First-principles data

RbFr₂H₃ in I4/mmm; r²SCAN+rVV10; distance between the nearest rubidium and hydrogen atoms 2.95 angstrom; distance between the nearest francium and hydrogen atoms 3.14 angstrom
MgPd9Te2 in P4/mmm; r2SCAN; interband ε2 averaged over 800–2500 nm 43